{"formula": "Zr2PtNi2", "sg": "P4/mbm, tetragonal", "case": "substitutional gold on the platinum site, 1 in 6", "xc": "BEEF-vdW", "density of states within about 0.4 eV of the Fermi level [states/eV per atom]": 0.717}
{"formula": "WMo2Al", "sg": "Fm-3m", "xc": "WC", "density of states within about 0.4 eV of the Fermi level [states/eV per atom]": 0.855}
{"formula": "TiPt8", "sg": "I4/mmm", "case": "Au substituting for Pt (next to 11 Pt and 1 Ti), 6.25% Au", "xc": "DFT (PBEsol)", "density of states within about 0.4 eV of the Fermi level [states/eV per atom]": 0.801}
{"formula": "Sm3AlC", "sg": "Pm-3m, cubic", "case": "neutral carbon monovacancy, 40-atom cell", "xc": "DFT (PBEsol)", "density of states within about 0.4 eV of the Fermi level [states/eV per atom]": 4.383, "spin polarisation near the Fermi level [%]": 78.18, "net spin moment of the cell [μB]": 137, "largest spin moment on one atom [μB]": 5.395}
{"formula": "Sc5AsSe4", "sg": "Immm, orthorhombic", "case": "neutral selenium antisite on the scandium site (site 2 of 3), 30-atom cell", "xc": "DFT (PBEsol)", "density of states within about 0.4 eV of the Fermi level [states/eV per atom]": 0.405}
{"formula": "211 MAX phase Nb2AlC", "case": "substitutional silver on the aluminum site, 1 in 8", "xc": "r2SCAN meta-GGA", "density of states within about 0.4 eV of the Fermi level [states/eV per atom]": 0.393}
{"formula": "ZrVNi", "sg": "Amm2, orthorhombic", "case": "neutral zirconium monovacancy (next to 5 Ni, 7 V and 4 Zr), 36-atom cell", "xc": "HSE06 hybrid DFT", "density of states within about 0.4 eV of the Fermi level [states/eV per atom]": 0.798}
{"formula": "Cu3Nb2O8", "sg": "P-1, triclinic", "case": "substitutional fluorine on the oxygen site (site 4 of 4), 1 in 16", "xc": "DFT (PBEsol)", "remark": "not the ground state", "density of states within about 0.4 eV of the Fermi level [states/eV per atom]": 0.275, "spin polarisation near the Fermi level [%]": -47.27, "net spin moment of the cell [μB]": 4.986, "largest spin moment on one atom [μB]": 0.581}
{"formula": "YNi3Cu2", "sg": "P6/mmm, hexagonal", "case": "substitutional gold on the copper site, 1 in 12", "xc": "MS0", "density of states within about 0.4 eV of the Fermi level [states/eV per atom]": 0.815}
{"formula": "Sc2PdAg", "sg": "Fm-3m, cubic", "xc": "HISS", "density of states within about 0.4 eV of the Fermi level [states/eV per atom]": 0.538}
{"formula": "Ti2Ir2CoCuAl2", "sg": "P-4m2, tetragonal", "case": "neutral copper monovacancy, 32-atom cell", "xc": "r2SCAN meta-GGA", "density of states within about 0.4 eV of the Fermi level [states/eV per atom]": 0.489, "spin polarisation near the Fermi level [%]": 32.71, "net spin moment of the cell [μB]": 5.138, "largest spin moment on one atom [μB]": 1.448}
{"formula": "Ag2Pt2AlGa", "sg": "Pm, monoclinic", "xc": "HISS+SOC", "density of states within about 0.4 eV of the Fermi level [states/eV per atom]": 0.193}
{"formula": "W2Mo", "sg": "C2/m, monoclinic", "case": "substitutional manganese on the tungsten site (next to 6 Mo and 2 W), 1 in 16", "xc": "DFT (PBEsol)", "density of states within about 0.4 eV of the Fermi level [states/eV per atom]": 0.579, "spin polarisation near the Fermi level [%]": 13.00, "net spin moment of the cell [μB]": 2.044, "largest spin moment on one atom [μB]": 2.307}
{"formula": "Heusler NbCo2Al", "sg": "Fm-3m, cubic", "case": "substitutional cadmium on the cobalt site, 6.25% Cd", "xc": "r2SCAN meta-GGA", "density of states within about 0.4 eV of the Fermi level [states/eV per atom]": 0.271, "spin polarisation near the Fermi level [%]": 34.39, "net spin moment of the cell [μB]": 15.81, "largest spin moment on one atom [μB]": 1.281}
{"formula": "Sr4Ni4Sn2Si3Ge3", "sg": "Cm, monoclinic", "xc": "DFT (PBEsol)", "density of states within about 0.4 eV of the Fermi level [states/eV per atom]": 0.458, "energy of mixing from Sr2Ni2SnSi3 and Sr2Ni2SnGe3 in the Cm structure [meV/atom]": -0.159}
{"formula": "LaY2ScP4", "sg": "P2/m, monoclinic", "xc": "HSE06 hybrid DFT", "density of states within about 0.4 eV of the Fermi level [states/eV per atom]": 0.060}
{"formula": "Zr2Nb2C3", "sg": "R3m, rhombohedral", "xc": "vdW-DF3-opt1", "density of states within about 0.4 eV of the Fermi level [states/eV per atom]": 0.498}
{"formula": "SrCaCuGe2Si", "sg": "Fmmm, orthorhombic", "xc": "HSE12s", "density of states within about 0.4 eV of the Fermi level [states/eV per atom]": 0.161}
{"formula": "La3Pt2CuIn3", "sg": "P-62m, hexagonal", "xc": "HSE12s", "density of states within about 0.4 eV of the Fermi level [states/eV per atom]": 0.500}
{"formula": "Y2Sc4Ge3O2", "sg": "I4/mmm, tetragonal", "case": "neutral hydrogen interstitial defect, 33-atom cell", "xc": "GAM", "density of states within about 0.4 eV of the Fermi level [states/eV per atom]": 0.425}
{"formula": "Ba3Pt7Ga2", "sg": "C2/m, monoclinic", "case": "substitutional gold on the platinum site (6-fold site), 1 in 21", "xc": "HISS", "density of states within about 0.4 eV of the Fermi level [states/eV per atom]": 0.288}
{"formula": "C14 MgIr2", "xc": "HSE06 hybrid DFT", "density of states within about 0.4 eV of the Fermi level [states/eV per atom]": 0.556}
{"formula": "CsCl-type RuAl", "xc": "MS1", "density of states within about 0.4 eV of the Fermi level [states/eV per atom]": 0.740}
{"formula": "PtBiSb", "sg": "P2_13, cubic", "case": "neutral antimony antisite on the bismuth site, 24-atom cell", "xc": "r2SCAN+D3(BJ)-ATM+SOC", "density of states within about 0.4 eV of the Fermi level [states/eV per atom]": 0.247}
{"formula": "Zr2Ti2NbN5", "sg": "R3m", "case": "neutral Nb-on-Ti antisite (site 2 of 2), 40-atom cell", "xc": "MGGAC", "remark": "doubtful: the cells may differ in a second way, such as a distortion that only some of them made, so their differences needn't come from the stated change", "density of states within about 0.4 eV of the Fermi level [states/eV per atom]": 0.373}
{"formula": "SbP", "sg": "P-1, triclinic", "xc": "r2SCAN-L", "density of states within about 0.4 eV of the Fermi level [states/eV per atom]": 0.203}
{"formula": "Zr2PtPdCu2In2", "sg": "P-4m2, tetragonal", "case": "neutral indium monovacancy, 32-atom cell", "xc": "HSE06 hybrid DFT", "density of states within about 0.4 eV of the Fermi level [states/eV per atom]": 0.431}
{"formula": "Y4SiSeS2", "sg": "P2/m, monoclinic", "case": "substitutional nitrogen on the sulfur site (site 1 of 2), 12.5% N", "xc": "DFT-LDA", "density of states within about 0.4 eV of the Fermi level [states/eV per atom]": 0.313}
{"formula": "Ba5InGa2", "sg": "I4/mcm", "xc": "OFR2", "density of states within about 0.4 eV of the Fermi level [states/eV per atom]": 1.112}
{"formula": "Ca2In8Ga", "sg": "P4/mmm, tetragonal", "case": "neutral indium monovacancy (site 2 of 3), 33-atom cell", "xc": "DFT (PBEsol)", "remark": "doubtful: it relaxed to a cell whose proportions differ from the given one's by over 8%", "density of states within about 0.4 eV of the Fermi level [states/eV per atom]": 0.472}
{"formula": "FeSn2", "sg": "Fmmm, orthorhombic", "case": "substitutional manganese on the tin site (site 2 of 2), 1 in 24", "xc": "DFT (PBEsol)", "density of states within about 0.4 eV of the Fermi level [states/eV per atom]": 0.574, "spin polarisation near the Fermi level [%]": 1.17, "net spin moment of the cell [μB]": 4.296, "largest spin moment on one atom [μB]": 3.813}
{"formula": "TiTa5Al2C4", "sg": "P-3m1", "case": "neutral C vacancy (next to 3 Ta and 3 Ti), 48-atom cell", "xc": "HSE06 hybrid DFT", "density of states within about 0.4 eV of the Fermi level [states/eV per atom]": 0.187}